HSE06 predicts that N₄S₃SeSr₁₀ in P1 ((010) in-plane biaxial strain of -3%) has a lattice constant a of 7.200 Å, a lattice constant b of 7.469 Å, a lattice constant c of 9.180 Å, a density of 4.206 g/cm³, a mean distance to the nearest neighbour of 2.609 Å and a shortest distance from S to its first shell of neighbours of 2.916 Å.
r2SCAN gives HgPb₃Se₂Te₂ in Cmmm a lattice constant a of 8.735 Å, a lattice constant b of 13.01 Å, a lattice constant c of 4.353 Å, a density of 8.293 g/cm³, a mean distance to the nearest neighbour of 3.038 Å and a shortest distance from Te to its first shell of neighbours of 2.958 Å.
HSE06 predicts that CsNaO₄Os in I4̄ (+2% [001] uniaxial strain) has a lattice constant a of 6.398 Å, a lattice constant c of 8.278 Å, a density of 4.019 g/cm³, a mean distance to the nearest neighbour of 2.069 Å, a shortest distance from O to its first shell of neighbours of 1.779 Å and a longest distance from O to its first shell of neighbours of 1.779 Å.
HSE06+D3 predicts that C4Cl3CoO4Si in R3 has a lattice constant a of 10.02 Å, a lattice constant c of 8.972 Å, a density of 1.952 g/cm³, a mean distance to the nearest neighbour of 1.469 Å, a shortest distance from C to its first shell of neighbours of 1.135 Å and a longest distance from C to its first shell of neighbours of 1.142 Å.